{"compound": "B2 RhGa(110) surface", "system": "6.4 Å thick film", "method": "MACE-MPA-0 (machine-learned potential)", "surface energy [J/m²]": 1.23}
{"compound": "YNb2Pd9", "space_group": "P4/mmm", "system": "tantalum-on-niobium substitution (Ta(Nb)), 1-in-8 replacement", "method": "DFT-r2SCAN", "density of states within about 0.4 eV of the Fermi level [states/eV per atom]": 0.857}
{"compound": "FeCo4Ga3", "space_group": "P4/mmm", "system": "nickel-on-iron substitution (Ni(Fe)), 1-in-4 replacement", "method": "DFT-r2SCAN", "lattice constant a [Å]": 2.838, "lattice constant c [Å]": 11.47, "mean distance from the doped site to its 8 nearest neighbours [Å]": 2.433, "change in volume per atom [%]": -0.298}
{"compound": "WSnS2Se2", "space_group": "P-6m2", "method": "r²SCAN+D3(BJ)", "lattice constant a [Å]": 3.417, "lattice constant c [Å]": 12.79}